Simulation summary

SiHCl3 on EtCp-covered Co/Si-terminated CoSi(100) (1.9 EtCp per nm²), in-plane cell area 1.56 nm² by rev-vdW-DF2 (remark: it may split as it lands) -> Bader charge on the adsorbate (net) -0.03 e, adsorption-induced work function shift Δφ -0.04 eV, highest harmonic vibrational frequency of the adsorbate 2231 cm-1